r²SCAN predicts that a Ga atom (bonded to 5 O; 3.12 Å from the defect) at interstitial H (charge -1; as H on metal; nearest metals Zn at 1.6 Å, Zn at 1.7 Å, Zn at 3.0 Å, Ga at 3.1 Å and Zn at 3.2 Å) in amorphous form of InGaZnO4 (remark: such values missed their lab check; a learned potential made the glass; usually not the lowest form at this charge) has a quadrupole interaction constant C_Q of the ⁷¹Ga nucleus of -13.9 MHz and a quadrupolar asymmetry parameter ηQ of 0.70.